First-principles data

Calculations on MgSc₂HfN₄ (P2/m, no. 10) with r2SCAN yield a minimum first-shell distance around Sc of 2.217 Å and a longest Sc–neighbour distance in the first coordination sphere of 2.271 Å. With LDA, we obtain for AlB (R3̄m, no. 166) a volume per atom of 10.4 Å³/atom.